Computed values

At the r2SCAN meta-GGA level, a neutral Zn-on-Au antisite in Y2AuZn in Fm-3m (32-atom cell) shows a mean radial displacement of the defect's first coordination shell (positive outward) of 0.003 angstrom and a displacement d_max of the most displaced host atom of 0.041 angstrom. At the HSE06 hybrid DFT level, a neutral Zn vacancy defect (site 1 of 2) in MgZnO₂ in C222, #21 (supercell size: 24 atoms) shows a mean radial displacement of the defect's first coordination shell (positive outward) of 0.358 angstrom and a displacement d_max of the most displaced host atom of 0.374 angstrom. At the r2SCAN meta-GGA level, a neutral Pd vacancy (site 3 of 4) in LaHf2Pd9 in P4/mmm (24-atom cell) shows a mean radial displacement of the defect's first coordination shell (positive outward) of -0.036 angstrom and a displacement d_max of the most displaced host atom of 0.063 angstrom. At the HSE06 hybrid DFT level, a neutral O vacancy defect (site 3 of 4) in Ti₃GeO₈ in P2, #3 (supercell size: 24 atoms) shows a mean radial displacement of the defect's first coordination shell (positive outward) of -0.040 angstrom and a displacement d_max of the most displaced host atom of 0.526 angstrom. According to r2SCAN meta-GGA, a neutral Hf vacancy defect (16-fold site) in Hf₂RuSi₂ in C2/m, #12 (supercell size: 30 atoms) has a mean radial displacement of the defect's first coordination shell (positive outward) of -0.019 angstrom and a displacement d_max of the most displaced host atom of 0.103 angstrom. According to r2SCAN meta-GGA, a neutral Na vacancy defect in NaAgF₄ in I4/mcm, #140 (supercell size: 24 atoms) has a mean radial displacement of the defect's first coordination shell (positive outward) of 0.099 angstrom and a displacement d_max of the most displaced host atom of 0.165 angstrom. At the r2SCAN meta-GGA level, a neutral Ga-on-P antisite (site 1 of 2) in Ga₄P₂AsSb in Pm, #6 (supercell size: 32 atoms) shows a mean radial displacement of the defect's first coordination shell (positive outward) of 0.038 angstrom and a displacement d_max of the most displaced host atom of 0.143 angstrom. According to r2SCAN meta-GGA, a neutral Ta vacancy (site 2 of 3) in Ta3NbC in P-1 (30-atom cell) has a mean radial displacement of the defect's first coordination shell (positive outward) of 0.025 angstrom and a displacement d_max of the most displaced host atom of 0.162 angstrom. According to r2SCAN meta-GGA, a neutral O vacancy (5-fold site) in Mg6AlO8 in Fm-3m (60-atom cell) has a mean radial displacement of the defect's first coordination shell (positive outward) of 0.189 angstrom and a displacement d_max of the most displaced host atom of 0.221 angstrom. According to r2SCAN meta-GGA, a neutral Rb vacancy in Rb2PdSSe in Imm2 (35-atom cell) has a mean radial displacement of the defect's first coordination shell (positive outward) of -0.031 angstrom and a displacement d_max of the most displaced host atom of 0.365 angstrom. At the r2SCAN meta-GGA level, a neutral Cd vacancy defect (site 2 of 3) in Cd₃HgZn₂Se₆ in Cm, #8 (supercell size: 36 atoms) shows a mean radial displacement of the defect's first coordination shell (positive outward) of -0.211 angstrom and a displacement d_max of the most displaced host atom of 0.364 angstrom. According to r2SCAN meta-GGA, a neutral Au vacancy (next to 8 Au and 4 Cu) in Au5Ag2Cu in C2/m (32-atom cell) has a mean radial displacement of the defect's first coordination shell (positive outward) of -0.065 angstrom and a displacement d_max of the most displaced host atom of 0.107 angstrom. At the r2SCAN meta-GGA level, a neutral Te-on-Ge antisite in SnGe₃Te₄ in R3m, #160 (supercell size: 32 atoms) shows a mean radial displacement of the defect's first coordination shell (positive outward) of 0.166 angstrom and a displacement d_max of the most displaced host atom of 0.327 angstrom. At the r2SCAN meta-GGA level, a neutral In-on-Rh antisite in YRhInGa₄ in P4/mmm, #123 (supercell size: 28 atoms) shows a mean radial displacement of the defect's first coordination shell (positive outward) of 0.157 angstrom and a displacement d_max of the most displaced host atom of 0.157 angstrom. According to DFT (PBEsol), a neutral Mn-on-Rh antisite (next to 2 Ge and 6 Mn) in Mn2Rh3Ge in P-3m1 (36-atom cell) has a mean radial displacement of the defect's first coordination shell (positive outward) of -0.051 angstrom and a displacement d_max of the most displaced host atom of 0.052 angstrom. According to DFT (PBEsol), a neutral Na vacancy defect (site 3 of 3) in Na₃PuO₄ in Fmmm, #69 (supercell size: 32 atoms) has a mean radial displacement of the defect's first coordination shell (positive outward) of 0.059 angstrom and a displacement d_max of the most displaced host atom of 0.356 angstrom. According to r2SCAN meta-GGA, a neutral Y-on-Sn antisite in La₂YSn in P4/mmm, #123 (supercell size: 32 atoms) has a mean radial displacement of the defect's first coordination shell (positive outward) of 0.053 angstrom and a displacement d_max of the most displaced host atom of 0.122 angstrom. At the HSE06 hybrid DFT level, a neutral F vacancy in YBiO2F2 in P-4m2 (24-atom cell) shows a mean radial displacement of the defect's first coordination shell (positive outward) of -0.056 angstrom and a displacement d_max of the most displaced host atom of 0.294 angstrom. According to r2SCAN meta-GGA, a neutral Fe-on-Ni antisite (site 4 of 4) in Fe₄CoNi₇ in P1̄, #2 (supercell size: 24 atoms) has a mean radial displacement of the defect's first coordination shell (positive outward) of 0.011 angstrom and a displacement d_max of the most displaced host atom of 0.052 angstrom. At the r2SCAN+D3(BJ) level, a neutral Ga vacancy defect (site 3 of 3) in In₃Ga₃SeTe₅ in Cm, #8 (supercell size: 36 atoms) shows a mean radial displacement of the defect's first coordination shell (positive outward) of -0.270 angstrom and a displacement d_max of the most displaced host atom of 0.874 angstrom. According to r2SCAN meta-GGA, a neutral Co-on-Al antisite (12-fold site) in HfCoAl₅ in P4/mmm, #123 (supercell size: 28 atoms) has a mean radial displacement of the defect's first coordination shell (positive outward) of -0.074 angstrom and a displacement d_max of the most displaced host atom of 0.144 angstrom. At the r2SCAN meta-GGA level, a neutral Ca vacancy defect in Ca₂Cu₄Zn₃Al in P4̄m2, #115 (supercell size: 30 atoms) shows a mean radial displacement of the defect's first coordination shell (positive outward) of -0.021 angstrom and a displacement d_max of the most displaced host atom of 0.170 angstrom. At the r2SCAN meta-GGA level, a neutral Ge-on-Ir antisite (site 3 of 3) in Sr₂Ir₄GeSb₃ in P4̄m2, #115 (supercell size: 30 atoms) shows a mean radial displacement of the defect's first coordination shell (positive outward) of 0.124 angstrom and a displacement d_max of the most displaced host atom of 0.230 angstrom. According to r2SCAN meta-GGA, a neutral Y vacancy defect (site 1 of 3) in Y₅PdAl₄ in P4/mmm, #123 (supercell size: 40 atoms) has a mean radial displacement of the defect's first coordination shell (positive outward) of -0.487 angstrom and a displacement d_max of the most displaced host atom of 0.488 angstrom.